Calculated properties

c-Zr3N4 (space group I-43d), carriers: electrons | a thermal average over PBEsol's bands (fitted to HSE06's, with spin-orbit coupling) | electron conductivity mass m*$_c$: 0.41 m_e